Calculated properties

crystal & symmetry & system & theory & electron affinity [eV] \\
\hline
Bi3AsS3 & P21/m & (010) surface, 4.1 Å film & HSE06 & 4.10 \\
SnPtO4 & - & point defect Ge_Sn in a sheet, 25% Ge & HSE06 & 4.77 \\